Computed values

Compound; Symmetry; System; Theory; Remark; Result
Au; Fm-3m; Ag on Au's site at the 1/2⟨110⟩ 60° dislocation, Burgers vector 1/2⟨110⟩, line along ⟨110⟩, glide plane (111), one defect per 8.7 Å of line; DFT-PBEsol; -; "d_NN(Ag) in the bulk 2.88 Å; Lowdin charge of Ag, bulk 0.30 e"
excess Ag atom in non-crystalline Al₃O₃N; -; charge +2, mean over cells' lowest sites; DFT-r2SCAN; "this method missed its lab check; a learned potential made the glass; charge or spin leaves the guest in some cells"; d_min(Ag–X), X = any neighbouring atom 2.13 Å